r2SCAN meta-GGA predicts that an In atom (with a share of the trapped electrons; neighbours O at 2.05, 2.22, 2.23, 2.39 and 2.42 Å; nearest metal In at 2.95 Å; 4.48 Å from the defect) at interstitial H (charge -1; as a hydroxyl; nearest metals Ga at 2.3 Å, In at 2.7 Å, In at 2.8 Å, In at 2.9 Å and In at 3.1 Å) in non-crystalline In-Ga oxide of metal composition In:Ga = 3:1 (remark: such values missed their lab check, which had only other elements; a learned potential made the glass; metals trap two of the electrons, and in HSE06 such forms are almost never as stable as charge +1; includes a lasting rearrangement of the glass; the sign means little, as η is near 1) has a ¹¹⁵In quadrupolar coupling constant C_Q of 290 MHz and a quadrupolar asymmetry of 0.92.